Relaxed structures from a DFT study of interstitial C near the interface of SiO2 on 4H-SiC(1-100)

They can include metastable forms and reference structures, such as a clean host or a free molecule. Learned potentials proposed many of the starting structures, and made any amorphous part.

A periodic cell (C81H4O69Si112, charge +1, net moment 1 μB), relaxed in r2SCAN:
266
Lattice="12.3112 0 0 0 10.0772 0 -0.1149 0.7693 25.09" pbc="T T T"
Si 7.665 5.16 0.142
Si 4.478 5.316 0.175
C 7.845 7.023 0.166
C 4.604 7.214 0.179
H 3.026 10.047 0.167
C 1.486 7.185 0.26
C 11.878 4.465 0.493
Si 1.33 5.337 0.49
C 10.639 5.333 0.816
C 10.744 6.711 0.806
C 6.075 4.593 1.012
Si 6.201 7.791 1.018
Si 12.18 2.636 1.062
Si 6.092 2.707 1.112
Si 2.985 2.801 1.126
C 9.281 4.613 1.094
Si 9.219 2.725 1.19
C 2.958 4.684 1.191
Si 12.278 7.706 1.243
Si 3.056 7.793 1.156
C 9.201 9.607 1.192
C 12.202 9.591 1.2
C 3.024 9.665 1.197
C 6.171 9.676 1.153
Si 9.223 7.695 1.253
Si 1.466 0.22 2.038
Si 4.589 0.226 2.02
C 4.534 2.129 1.98
C 7.65 2.127 2.034
C 1.449 2.16 1.994
Si 7.674 0.204 2.087
Si 10.71 0.176 2.111
C 10.727 2.075 2.071
C 6.173 7.146 2.832
Si 6.127 5.248 2.859
Si 9.201 5.255 2.936
C 3.057 7.173 2.934
Si 3.044 5.286 2.971
C 9.193 7.141 3.028
Si 0.044 5.366 3.097
C 0.01 7.215 3.054
Si 1.497 2.746 3.818
Si 4.574 2.745 3.789
Si 7.66 2.737 3.816
Si 10.755 2.733 3.83
C 4.599 4.636 3.789
C 7.657 4.621 3.79
C 10.768 4.628 3.797
Si 4.62 7.785 3.782
Si 7.657 7.773 3.845
C 1.51 9.7 3.83
C 4.599 9.674 3.801
C 1.545 4.631 3.896
Si 1.549 7.821 3.884
Si 10.74 7.789 3.895
C 7.667 9.664 3.851
C 10.732 9.666 3.877
Si 3.059 0.232 4.706
Si 6.126 0.223 4.713
Si 9.2 0.225 4.748
Si 12.282 0.225 4.741
C 3.045 2.125 4.687
C 6.116 2.115 4.678
C 9.206 2.123 4.711
C 12.282 2.12 4.717
Si 4.601 5.261 5.587
Si 7.664 5.258 5.589
Si 10.753 5.261 5.614
C 7.663 7.15 5.612
C 10.752 7.148 5.643
C 1.532 7.162 5.645
C 4.609 7.157 5.571
Si 1.527 5.267 5.667
Si 3.049 2.74 6.477
Si 6.129 2.735 6.46
Si 9.212 2.738 6.496
Si 12.28 2.741 6.498
C 3.073 4.629 6.513
C 6.128 4.621 6.465
C 9.212 4.626 6.479
C 12.278 4.631 6.514
Si -0.022 7.778 6.531
Si 3.077 7.779 6.506
Si 6.135 7.777 6.493
Si 9.206 7.775 6.514
C -0.026 9.665 6.508
C 3.055 9.669 6.483
C 6.134 9.665 6.484
C 9.213 9.665 6.512
C 4.594 2.109 7.328
C 1.503 2.113 7.361
C 7.667 2.111 7.355
C 10.752 2.12 7.401
Si 1.513 10.295 7.387
Si 4.596 10.293 7.367
Si 7.672 10.294 7.385
Si 10.751 10.298 7.409
Si 6.128 5.252 8.245
Si 3.068 5.253 8.304
Si 9.213 5.257 8.274
Si 12.266 5.257 8.304
C -0.032 7.149 8.307
C 3.073 7.148 8.287
C 6.145 7.144 8.258
C 9.212 7.15 8.283
Si 1.492 2.726 9.139
Si 4.599 2.731 9.09
Si 7.667 2.733 9.132
C 7.661 4.621 9.104
C 4.602 9.644 9.131
Si 10.753 2.74 9.198
C 1.497 4.616 9.161
C 4.617 4.619 9.181
C 10.73 4.632 9.22
Si 1.521 7.771 9.172
Si 4.629 7.759 9.165
Si 7.677 7.774 9.169
Si 10.733 7.776 9.201
C 1.506 9.658 9.163
C 7.682 9.659 9.155
C 10.757 9.665 9.184
C 3.057 2.073 9.919
C 6.114 2.094 9.967
C 9.199 2.104 10.031
Si 3.066 10.253 10.019
Si 6.133 10.287 10.011
C -0.012 2.123 10.115
Si -0.022 10.296 10.093
Si 9.217 10.298 10.061
Si 1.488 5.258 10.933
Si 7.651 5.256 10.859
C 1.522 7.149 10.947
C 4.669 7.135 10.948
Si 4.654 5.242 11
Si 10.72 5.28 11.033
C 7.683 7.154 10.951
C 10.714 7.172 11.005
Si 3.04 2.722 11.621
Si 6.072 2.695 11.725
Si 9.213 2.703 11.81
C 3.037 4.609 11.758
C 9.125 4.58 11.789
Si 3.113 7.718 11.792
Si -0.028 7.783 11.824
C 3.078 9.59 11.798
C 6.141 9.693 11.779
C 9.221 9.712 11.85
Si -0.013 2.774 11.939
C 6.212 4.568 11.871
C -0.043 4.668 11.935
Si 6.178 7.82 11.852
Si 9.179 7.836 11.89
C -0.021 9.646 11.886
C 4.519 2.108 12.596
C 7.607 2.13 12.645
C 1.615 2.068 12.654
C 10.738 2.102 12.731
Si 1.568 10.242 12.683
Si 4.593 10.295 12.664
Si 7.651 10.342 12.695
Si 10.762 10.304 12.804
O 8.7 4.96 13.162
O 3.279 6.942 13.246
O 12.234 7.118 13.325
Si 7.158 4.462 13.538
Si 2.987 5.35 13.469
O 6.39 7.505 13.48
O 8.982 7.574 13.522
Si 0.076 5.519 13.624
H 10.669 2.494 13.755
O 7.31 2.849 13.898
O 2.126 2.532 13.959
Si 3.771 2.785 14.132
H 4.621 9.837 14.069
O 1.556 5.26 14.21
O 1.71 9.718 14.205
O 7.615 9.726 14.211
O 4.004 4.414 14.34
Si 7.665 8.095 14.357
O 10.811 9.811 14.37
O 11.36 5.078 14.792
O 6.653 5.125 14.886
O 4.215 2.074 15.489
Si 1.753 8.999 15.643
O 2.803 7.759 15.734
O 0.243 8.479 15.939
Si 11.195 9.369 15.886
O 7.671 7.797 15.951
Si 11.298 4.641 16.346
O 11.022 3.045 16.426
Si 6.085 5.17 16.394
O 5.085 6.447 16.44
O 9.987 8.621 16.629
O 2.251 10.127 16.71
O 11.547 0.571 16.792
Si 3.995 7.553 16.822
Si 4.165 2.842 16.913
O 2.895 3.839 17.033
O 5.432 3.812 16.981
O 0.403 4.918 17.122
O 10.07 5.36 17.086
O 4.599 9.061 17.12
O 7.373 5.26 17.317
Si 8.543 8.28 17.268
Si 11.672 1.99 17.465
Si 3.529 10.173 17.712
O 0.885 2.426 17.793
Si 1.497 3.927 17.806
O 4.114 1.592 17.951
Si 8.769 5.462 18.041
O 7.845 9.554 18.04
O 3.274 7.099 18.207
O 8.708 7.074 18.376
O 10.938 2.034 18.905
O 8.838 4.277 19.173
O 3.055 9.598 19.159
O 1.819 4.397 19.329
Si 3.306 8.036 19.525
Si 8.029 10.077 19.587
O 7.872 1.656 19.815
O 9.568 9.654 19.863
O 4.756 7.91 20.178
Si 8.498 3.135 20.312
O 11.812 8.168 20.27
Si 11.238 2.114 20.493
O 2.137 7.509 20.477
O 7.053 9.164 20.559
Si 1.179 4.326 20.793
Si 10.783 9.306 20.846
O 0.165 3.078 20.887
Si 0.659 7.334 21.044
O 9.872 2.742 21.102
O 0.378 5.722 21.107
Si 6.052 7.983 21.107
O 11.567 10.712 21.079
O 6.586 6.448 21.21
O 7.605 3.987 21.404
O 2.358 4.131 21.933
O 8.996 6.307 21.875
Si 7.6 5.492 22.039
O 10.131 8.728 22.201
O 0.679 7.895 22.554
O 5.554 8.285 22.618
H 11.502 4.132 22.864
Si 9.592 7.402 22.911
O 2.963 8.947 23.12
O 10.938 6.574 23.358
Si 2.667 4.521 23.458
Si 1.441 8.772 23.65
Si 4.495 8.923 23.633
Si 11.794 5.267 23.718
O 7.372 5.422 23.669
O 3.927 5.519 23.741
O 0.773 10.261 23.684
O 4.966 10.495 23.73
O 10.481 0.745 23.897
O 7.646 0.839 23.87
O 1.26 5.424 23.863
O 8.424 8.039 23.925
Si 6.172 1.12 24.547
Si 11.963 0.945 24.564
Si 9.072 1.141 24.61
O 2.772 3.316 24.551
O -0.101 2.556 24.726
O 5.962 2.734 24.72
O 9.125 2.776 24.802

A periodic cell (C81H4O69Si112), relaxed in r2SCAN:
266
Lattice="12.3112 0 0 0 10.0772 0 -0.1149 0.7693 25.09" pbc="T T T"
Si 4.539 5.26 0.143
C 4.623 7.181 0.138
C 7.735 7.112 0.209
C 1.511 7.166 0.232
H 3.057 10.024 0.179
Si 1.51 5.279 0.291
C 10.754 7.045 0.43
Si 10.738 5.208 0.549
C 6.14 4.574 0.967
Si 6.151 2.692 1.118
Si 3.056 2.772 1.113
C 0.024 4.502 1.117
Si 3.08 7.751 1.123
Si 6.162 7.787 1.058
Si 0.007 2.607 1.165
C 3.059 4.664 1.171
Si 9.2 7.721 1.237
Si 0.004 7.751 1.197
C 3.07 9.621 1.202
C 9.207 9.602 1.232
C 12.274 9.61 1.212
C 6.178 9.658 1.168
C 9.337 4.37 1.342
Si 9.268 2.567 1.357
Si 4.616 0.206 2.026
C 1.562 2.074 2.031
C 4.591 2.106 1.991
Si 10.767 0.121 2.135
Si 1.531 0.18 2.053
Si 7.673 0.161 2.117
C 7.652 2.049 2.101
C 10.826 1.989 2.146
Si 6.161 5.209 2.832
C 6.173 7.109 2.848
Si 3.075 5.236 2.936
C 3.078 7.125 2.914
Si -0.012 5.176 2.953
Si 9.195 5.186 2.963
C -0.002 7.077 2.951
C 9.227 7.078 2.983
Si 1.541 2.688 3.821
Si 4.602 2.703 3.792
C 1.536 4.577 3.832
C 4.623 4.592 3.782
C 7.653 4.577 3.828
Si 1.539 7.729 3.829
Si 4.627 7.74 3.782
Si 7.682 7.716 3.83
C 1.526 9.618 3.831
C 4.618 9.631 3.807
Si 7.669 2.69 3.853
Si 10.783 2.674 3.875
C 10.759 4.564 3.852
Si 10.77 7.699 3.861
C 7.685 9.601 3.87
C 10.764 9.581 3.888
Si -0.002 0.162 4.741
Si 3.074 0.171 4.705
Si 6.142 0.173 4.722
C 0.011 2.06 4.739
C 3.075 2.069 4.7
C 6.129 2.065 4.706
C 9.224 2.058 4.736
Si 9.225 0.159 4.751
Si 1.526 5.211 5.617
Si 4.616 5.215 5.573
Si 7.67 5.209 5.603
Si 10.764 5.201 5.622
C 1.533 7.105 5.613
C 4.619 7.112 5.573
C 7.683 7.101 5.606
C 10.768 7.09 5.632
Si -0.006 2.691 6.505
Si 3.066 2.693 6.476
Si 6.14 2.692 6.473
Si 9.228 2.69 6.508
C -0.014 4.58 6.516
C 3.076 4.583 6.49
C 6.133 4.579 6.479
C 9.221 4.579 6.497
Si -0.01 7.725 6.516
Si 3.08 7.729 6.487
Si 6.15 7.732 6.484
Si 9.226 7.725 6.505
C -0.008 9.613 6.514
C 3.068 9.618 6.486
C 6.147 9.619 6.493
C 9.23 9.614 6.519
C 4.606 2.066 7.341
C 1.525 2.067 7.373
C 7.68 2.067 7.368
C 10.771 2.075 7.41
Si 1.53 10.249 7.386
Si 4.607 10.248 7.366
Si 7.688 10.25 7.384
Si 10.77 10.252 7.407
Si 6.136 5.214 8.246
Si -0.028 5.214 8.296
Si 3.074 5.213 8.284
Si 9.223 5.216 8.277
C -0.019 7.107 8.302
C 3.079 7.107 8.276
C 6.159 7.106 8.255
C 9.226 7.109 8.282
Si 1.509 2.689 9.14
Si 4.61 2.696 9.093
Si 7.679 2.699 9.136
C 7.67 4.586 9.112
C 4.613 9.607 9.133
Si 10.769 2.704 9.199
C 1.512 4.579 9.159
C 4.623 4.585 9.179
C 10.744 4.596 9.223
Si 1.532 7.734 9.164
Si 4.637 7.723 9.153
Si 7.69 7.739 9.164
Si 10.747 7.738 9.196
C 1.521 9.62 9.165
C 7.695 9.624 9.157
C 10.771 9.627 9.185
C 3.072 2.039 9.929
C 6.125 2.063 9.974
C 9.212 2.073 10.035
Si 3.079 10.22 10.018
Si 6.143 10.256 10.008
C 0.004 2.09 10.118
Si -0.008 10.263 10.088
Si 9.231 10.266 10.057
Si 1.502 5.229 10.926
Si 7.66 5.229 10.86
C 1.535 7.12 10.942
C 4.678 7.108 10.941
C 7.694 7.127 10.95
Si 4.661 5.214 10.993
Si 10.732 5.252 11.03
C 10.726 7.144 11.006
Si 3.054 2.696 11.625
Si 6.082 2.672 11.728
Si 9.224 2.683 11.808
C 3.049 4.583 11.758
C 9.134 4.559 11.791
Si 3.124 7.693 11.787
Si -0.015 7.759 11.819
Si 6.186 7.796 11.842
C 3.09 9.564 11.801
C 6.15 9.67 11.776
C 9.233 9.689 11.846
Si 0.001 2.751 11.935
C 6.219 4.545 11.873
C -0.028 4.645 11.932
Si 9.189 7.812 11.888
C -0.009 9.622 11.88
C 4.531 2.085 12.607
C 7.618 2.114 12.646
C 1.627 2.047 12.655
C 10.751 2.086 12.723
Si 1.576 10.222 12.676
Si 4.604 10.272 12.666
Si 7.662 10.327 12.683
Si 10.775 10.29 12.79
O 8.707 4.942 13.164
O 3.294 6.923 13.244
O -0.055 7.101 13.323
Si 7.163 4.447 13.543
Si 3.001 5.332 13.463
O 6.392 7.489 13.472
O 8.984 7.56 13.522
Si 0.094 5.5 13.618
H 10.685 2.471 13.75
O 7.321 2.832 13.901
O 2.137 2.507 13.962
Si 3.78 2.771 14.14
H 4.632 9.814 14.071
O 1.573 5.24 14.206
O 1.704 9.708 14.2
O 7.621 9.72 14.198
O 4.016 4.401 14.336
Si 7.663 8.091 14.345
O 10.832 9.83 14.361
O 11.379 5.069 14.784
O 6.655 5.12 14.888
O 4.219 2.095 15.514
O 2.791 7.777 15.737
Si 1.75 9.024 15.653
O 7.647 7.825 15.94
Si 11.188 9.433 15.894
O 0.234 8.541 15.978
Si 11.301 4.708 16.359
Si 6.093 5.198 16.401
O 5.069 6.457 16.449
O 10.961 3.13 16.492
O 9.953 8.7 16.595
O 2.269 10.168 16.688
O 11.5 0.65 16.791
Si 3.974 7.565 16.836
Si 4.173 2.876 16.935
O 5.452 3.835 16.994
O 10.088 5.52 17.031
O 2.912 3.88 17.079
O 0.413 4.961 17.129
O 4.591 9.071 17.127
Si 8.505 8.393 17.234
O 7.389 5.319 17.312
Si 11.653 2.059 17.49
O 0.888 2.458 17.736
Si 3.534 10.202 17.709
Si 1.494 3.959 17.833
O 7.788 9.7 17.93
O 4.132 1.614 17.96
Si 8.794 5.596 18.003
O 3.219 7.126 18.207
O 8.682 7.2 18.348
O 10.978 2.13 18.95
O 8.942 4.431 19.136
O 3.026 9.641 19.144
O 1.769 4.374 19.369
Si 3.24 8.075 19.524
Si 7.99 10.289 19.462
O 7.873 1.872 19.703
O 9.534 9.825 19.682
O 4.721 7.938 20.124
Si 8.525 3.319 20.274
O 2.025 7.611 20.446
O 11.659 8.194 20.35
O 6.926 9.473 20.42
Si 11.214 2.187 20.553
Si 10.63 9.393 20.786
Si 1.161 4.357 20.865
O 6.916 6.808 20.916
O 0.145 3.107 21.007
Si 6.06 8.188 20.971
O 11.467 0.678 21.099
O 9.839 2.846 21.109
O 0.34 5.752 21.072
Si 0.564 7.36 21.067
O 7.66 4.253 21.326
O 2.4 4.131 21.923
Si 7.606 5.768 21.955
O 9.698 8.924 22.004
O 9.083 6.414 22.298
O 5.534 8.35 22.493
O 0.613 7.914 22.571
Si 9.373 7.812 23.105
O 2.962 8.94 23.096
O 6.793 5.79 23.371
Si 2.72 4.489 23.469
Si 1.432 8.779 23.639
Si 4.505 8.913 23.591
O 4.051 5.417 23.73
O 0.806 10.296 23.699
O 4.992 10.48 23.738
O 10.514 0.76 23.93
O 7.675 0.891 23.878
O 1.438 5.407 23.883
O 8.066 8.353 23.953
O 10.697 7.909 24.062
H 9.168 4.534 24.27
Si 12.003 0.995 24.583
Si 6.196 1.106 24.558
Si 9.096 1.111 24.65
O 2.854 3.248 24.554
O 6.004 2.72 24.732
O -0.101 2.618 24.772
O 9.163 2.714 24.932
C 9.06 5.433 24.867
Si 7.36 6.061 24.901

A periodic cell (C81H4O69Si112, charge -2), relaxed in r2SCAN:
266
Lattice="12.3112 0 0 0 10.0772 0 -0.1149 0.7693 25.09" pbc="T T T"
Si 7.64 5.157 0.033
Si 4.539 5.281 0.163
C 7.779 7.064 0.22
C 1.522 7.216 0.243
C 4.62 7.201 0.15
H 3.055 10.057 0.186
Si 1.501 5.32 0.302
C 10.835 7.231 0.409
Si 10.803 5.445 0.843
C 6.057 4.592 1
Si 6.192 7.766 1.047
Si 6.105 2.722 1.121
Si 12.296 2.686 1.143
Si 3.032 2.817 1.132
C 8.93 4.402 1.081
C 0.071 4.541 1.137
Si 3.085 7.783 1.13
Si 9.139 2.636 1.232
C 3.046 4.705 1.172
Si 0.034 7.848 1.214
Si 9.232 7.79 1.215
C 3.062 9.654 1.208
C 6.173 9.653 1.164
C 9.191 9.673 1.21
C 12.284 9.706 1.224
Si 4.612 0.224 2.023
C 1.537 2.125 2.036
C 4.559 2.12 2.001
Si 1.53 0.244 2.058
Si 7.657 0.191 2.107
Si 10.741 0.211 2.105
C 7.603 2.061 2.091
C 10.746 2.101 2.075
Si 6.161 5.22 2.829
Si 9.373 5.255 2.764
Si 12.239 5.227 2.926
Si 3.062 5.267 2.938
C 6.168 7.126 2.851
C 3.077 7.158 2.921
C 0.007 7.138 2.961
C 9.223 7.15 2.969
Si 1.525 2.745 3.814
Si 4.59 2.735 3.791
Si 7.67 2.745 3.817
Si 10.754 2.717 3.844
C 1.524 4.629 3.84
C 4.613 4.62 3.789
C 7.703 4.62 3.758
Si 7.681 7.74 3.812
Si 10.762 7.747 3.837
Si 1.54 7.765 3.83
Si 4.631 7.762 3.774
C 1.527 9.655 3.834
C 4.614 9.656 3.811
C 10.765 4.567 3.876
C 7.673 9.629 3.864
C 10.755 9.64 3.867
Si -0.009 0.201 4.722
Si 3.069 0.206 4.698
Si 6.14 0.208 4.707
Si 9.212 0.194 4.73
C -0.007 2.09 4.715
C 3.06 2.102 4.7
C 6.126 2.1 4.696
C 9.207 2.084 4.72
Si 7.685 5.23 5.539
Si 1.521 5.24 5.606
Si 4.612 5.233 5.564
Si 10.753 5.217 5.603
C 1.531 7.136 5.621
C 4.615 7.134 5.575
C 7.682 7.124 5.598
C 10.764 7.119 5.622
Si -0.022 2.723 6.477
Si 3.059 2.721 6.465
Si 6.136 2.721 6.451
Si 9.221 2.72 6.48
C -0.018 4.61 6.517
C 3.072 4.609 6.497
C 6.142 4.605 6.46
C 9.211 4.606 6.492
Si -0.018 7.749 6.501
Si 9.222 7.746 6.484
Si 3.077 7.752 6.48
Si 6.151 7.751 6.468
C -0.016 9.639 6.506
C 3.064 9.643 6.487
C 6.144 9.642 6.489
C 9.225 9.638 6.51
C 4.601 2.089 7.335
C 1.511 2.09 7.364
C 7.675 2.089 7.36
C 10.762 2.098 7.401
Si 1.521 10.273 7.372
Si 4.605 10.271 7.354
Si 7.684 10.273 7.368
Si 10.762 10.275 7.39
Si 6.138 5.231 8.222
Si -0.032 5.234 8.282
Si 3.068 5.23 8.275
Si 9.213 5.235 8.256
C -0.024 7.127 8.3
C 3.075 7.126 8.28
C 6.155 7.125 8.251
C 9.221 7.128 8.276
Si 1.5 2.705 9.126
Si 4.605 2.713 9.08
Si 7.673 2.715 9.12
C 7.664 4.601 9.109
Si 4.634 7.738 9.143
C 4.608 9.623 9.13
Si 10.761 2.721 9.181
C 1.505 4.595 9.162
C 4.622 4.602 9.174
C 10.737 4.612 9.218
Si 1.525 7.749 9.156
Si 7.686 7.754 9.15
Si 10.741 7.754 9.182
C 1.514 9.636 9.163
C 7.69 9.64 9.153
C 10.765 9.644 9.181
C 3.065 2.054 9.923
C 6.119 2.076 9.97
C 9.206 2.086 10.03
Si 3.072 10.233 10.008
Si 6.139 10.269 9.998
Si 9.226 10.279 10.046
C -0.005 2.102 10.113
Si -0.015 10.274 10.081
Si 7.655 5.238 10.849
Si 1.495 5.237 10.921
C 1.527 7.129 10.946
C 4.673 7.117 10.939
C 7.688 7.137 10.945
Si 4.658 5.223 10.981
Si 10.725 5.26 11.019
C 10.72 7.153 11.001
Si 3.045 2.704 11.616
Si 6.076 2.68 11.718
Si 9.217 2.689 11.797
C 3.044 4.591 11.757
C 9.128 4.566 11.787
Si 3.119 7.7 11.781
Si -0.025 7.76 11.819
Si 6.182 7.803 11.836
C 3.084 9.572 11.799
C 6.146 9.678 11.773
C 9.228 9.696 11.844
Si -0.009 2.755 11.923
C -0.038 4.649 11.934
C 6.214 4.553 11.871
Si 9.184 7.818 11.877
C -0.014 9.625 11.886
C 1.617 2.052 12.649
C 4.523 2.094 12.606
C 7.611 2.117 12.641
C 10.743 2.087 12.722
Si 1.573 10.224 12.679
Si 4.599 10.28 12.658
Si 7.657 10.328 12.679
Si 10.768 10.29 12.791
O 8.703 4.944 13.165
O 3.29 6.929 13.241
O 12.23 7.093 13.326
Si 7.158 4.447 13.531
Si 2.994 5.337 13.457
O 6.391 7.493 13.47
O 8.984 7.563 13.515
Si 0.081 5.493 13.622
H 10.677 2.478 13.747
O 7.317 2.834 13.898
O 2.121 2.519 13.957
Si 3.764 2.775 14.135
H 4.632 9.825 14.065
O 1.567 5.252 14.205
O 1.718 9.718 14.212
O 7.619 9.718 14.198
O 4 4.403 14.345
Si 7.665 8.087 14.342
O 10.823 9.817 14.366
O 11.391 5.037 14.809
O 6.642 5.11 14.879
O 4.181 2.079 15.51
O 2.804 7.752 15.727
Si 1.76 8.999 15.651
O 7.657 7.798 15.934
Si 11.19 9.388 15.889
O 0.243 8.502 15.951
Si 11.312 4.648 16.38
Si 6.095 5.158 16.396
O 10.982 3.067 16.514
O 5.073 6.419 16.461
O 9.969 8.632 16.596
O 2.27 10.111 16.726
O 11.511 0.592 16.798
Si 3.978 7.529 16.837
Si 4.167 2.836 16.942
O 5.452 3.79 16.976
O 2.92 3.847 17.13
O 10.093 5.437 17.066
O 4.604 9.03 17.124
O 0.422 4.906 17.152
Si 8.52 8.322 17.248
O 7.398 5.257 17.294
Si 11.668 1.992 17.518
O 0.906 2.399 17.741
Si 3.548 10.146 17.735
Si 1.494 3.905 17.874
O 4.142 1.566 17.957
Si 8.789 5.506 18.03
O 7.812 9.617 17.96
O 3.216 7.09 18.198
O 8.683 7.117 18.35
O 11.012 2.031 18.98
O 8.901 4.318 19.14
O 3.08 9.577 19.177
O 1.742 4.306 19.411
Si 7.994 10.162 19.52
Si 3.264 7.997 19.551
O 7.858 1.749 19.739
O 9.532 9.718 19.751
O 4.74 7.808 20.136
Si 8.503 3.206 20.305
O 11.681 8.123 20.347
O 2.034 7.525 20.442
O 6.932 9.307 20.438
Si 11.215 2.074 20.598
Si 1.14 4.293 20.92
Si 10.603 9.251 20.883
O 0.139 3.023 21.041
Si 6.058 8.044 21.044
O 9.837 2.752 21.112
O 0.333 5.696 21.111
O 6.831 6.624 21.083
Si 0.572 7.307 21.095
O 11.436 10.647 21.153
O 7.628 4.107 21.35
O 2.391 4.101 21.959
O 9.697 8.676 22.045
Si 7.651 5.599 22.068
O 9.131 6.268 22.18
O 5.489 8.307 22.522
O 0.641 7.917 22.569
O 2.949 8.972 23.097
Si 9.418 7.54 23.243
Si 2.728 4.523 23.496
O 7.013 5.519 23.564
Si 4.486 8.919 23.616
O 4.074 5.431 23.731
Si 1.421 8.807 23.653
O 0.79 10.324 23.695
O 4.986 10.484 23.725
O 10.511 0.824 23.916
O 7.65 0.861 23.857
O 1.465 5.475 23.874
O 8.053 8.231 23.934
H 9.67 4.83 24.085
O 10.753 8.084 24.079
Si 11.998 1.05 24.582
Si 6.184 1.107 24.562
Si 9.074 1.147 24.612
O 2.841 3.28 24.573
O 5.969 2.716 24.742
C 9.487 5.709 24.692
O -0.099 2.675 24.752
O 9.076 2.761 24.82
